First-principles data

Compound & Case & Method & Remark & Thermochemical threshold energy at 0 K [eV] \\
\hline
the gas-phase dissociative electron attachment e⁻ + Co(CO)2(NO)(OH2) → Co(CO)2(OH2) + NO⁻ & - & ωB97M-V//ωB97X-D3(BJ) & not checked against measurements; spin-contaminated & 1.63 \\
gas-phase dissociative ionization e⁻ + ZnEt(OiPr) → Zn(OiPr) + C2H5⁺ + 2 e⁻ & - & PBE0-D3(BJ)//ωB97X-D3(BJ) & not checked against measurements & 10.99 \\
polar dissociation of an isolated TaFCl$_4$ molecule to TaCl$_4$⁺ and F⁻ by electron impact & - & r2SCAN-D4//ωB97X-D3(BJ) & not checked against measurements & 9.24 \\
the gas-phase dissociative ionization e⁻ + SiHF3 → SiHF2 + F⁺ + 2 e⁻ & - & r2SCAN-D4//ωB97X-D3(BJ) & not checked against measurements & 24.35 \\
gas-phase dissociative ionization e⁻ + NiCl2(cod) → NiCl(cod)⁺ + Cl + 2 e⁻ & cod: 1,5-cyclooctadiene & ωB97M-V//ωB97X-D3(BJ) & not checked against measurements; a ground state's spin is unsure & 10.11 \\
gas-phase dissociative ionization e⁻ + Li(Me-amd) → Li + Me-amd⁺ (rearranged) + 2 e⁻ & Me-amd: N,N'-dimethylacetamidinato & r2SCAN-D4//ωB97X-D3(BJ) & not checked against measurements & 11.79 \\
dissociative electron attachment to gas-phase PbH producing Pb⁻ and H & - & r2SCAN-D4//ωB97X-D3(BJ) & not checked against measurements & 1.28 \\
the gas-phase dissociative electron attachment e⁻ + MoO2(Me-amd)2 → MoO(Me-amd)2 + O⁻ & Me-amd: N,N'-dimethylacetamidinato & PBE0-D3(BJ)//ωB97X-D3(BJ) & not checked against measurements & 3.56 \\
dissociative (e,2e) reaction of gas-phase C$_2$F$_3$I leading to neutral CF$_2$CI and the F⁺ ion & parent molecule: trifluoroiodoethylene & B2GP-PLYP-D3(BJ)//ωB97X-D3(BJ) & this method's mean absolute error is over its lab check's limit & 22.20 \\
polar dissociation of an isolated GeH$_2$(NH$_2$)$_2$ molecule to GeH(NH$_2$)$_2$⁺ and H⁻ by electron impact & - & PBE0-D3(BJ)//ωB97X-D3(BJ) & not checked against measurements & 9.00 \\
the gas-phase dissociative ionization e⁻ + TaI4 → TaI3⁺ + I + 2 e⁻ & - & B2GP-PLYP-D3(BJ)//ωB97X-D3(BJ) & not checked against measurements; includes a large, rough spin-orbit shift & 10.19 \\
gas-phase dissociative ionization e⁻ + MoCpH(CO)2 → MoCpH(CO)⁺ + CO + 2 e⁻ & - & ωB97M-V//ωB97X-D3(BJ) & not checked against measurements; far from the other functionals; a ground state's spin is unsure & 8.57 \\
polar dissociation of an isolated LaCl$_2$I molecule to LaClI⁺ and Cl⁻ by electron impact & - & PBE0-D3(BJ)//ωB97X-D3(BJ) & not checked against measurements & 7.65 \\
gas-phase ion-pair formation e⁻ + Si(nPr)Cl → Si(nPr)⁺ + Cl⁻ + e⁻ & - & B2GP-PLYP-D3(BJ)//ωB97X-D3(BJ) & not checked against measurements & 7.62 \\
electron-induced heterolysis FeO(OH)$_2$ → FeO(OH)⁺ + OH⁻ in the gas phase & - & ωB97M-V//ωB97X-D3(BJ) & not checked against measurements & 10.85 \\
dissociative electron capture by gaseous GeCl$_2$(CO) to give GeCl(CO) + Cl⁻ & - & CCSD(T)//ωB97X-D3(BJ) & not checked against measurements & 0.31 \\
the gas-phase dissociative electron attachment e⁻ + MoCl5(SH) → MoCl4(SH)⁻ + Cl & - & ωB97M-V//ωB97X-D3(BJ) & not checked against measurements; far from the other functionals & -3.34 \\
the gas-phase dissociative ionization e⁻ + TiH → Ti⁺ + H + 2 e⁻ & - & CCSD(T)//ωB97X-D3(BJ) & not checked against measurements & 9.19 \\
gas-phase DEA reaction GeCl$_3$I + e⁻ → GeCl$_2$I⁻ + Cl & - & PBE0-D3(BJ)//ωB97X-D3(BJ) & not checked against measurements & -0.12 \\
gas-phase dissociative ionization e⁻ + nPrNH2 → nPr⁺ (rearranged) + NH2 + 2 e⁻ & parent molecule: propylamine & ωB97M-V//ωB97X-D3(BJ) & - & 10.69 \\
gas-phase DEA channel Al(CF$_3$)Cl + e⁻ → AlCl + CF$_3$⁻ & - & r2SCAN-D4//ωB97X-D3(BJ) & not checked against measurements & -0.10 \\
polar dissociation of an isolated BClBr$_2$ molecule to BBr$_2$⁺ and Cl⁻ by electron impact & - & PBE0-D3(BJ)//ωB97X-D3(BJ) & not checked against measurements & 8.66 \\
gas-phase dissociative electron attachment e⁻ + CoCl2(SMe2) → CoCl(SMe2) + Cl⁻ & - & B2GP-PLYP-D3(BJ)//ωB97X-D3(BJ) & not checked against measurements & -0.24 \\
the gas-phase dissociative electron attachment e⁻ + BH2(NH3) → BH(NH3) + H⁻ & - & B2GP-PLYP-D3(BJ)//ωB97X-D3(BJ) & not checked against measurements; a ground state's spin is unsure & 3.68 \\